Ca2Zn2In (P4/mbm), Al at the In position, 1 out of 6 / HSE06 hybrid DFT / substitutional energy: 0.66 eV
MgHg2ZnS4(11-20) (R3m), slab thickness = 6.0 Å / r2SCAN meta-GGA / surface energy per unit area: 0.41 J/m^2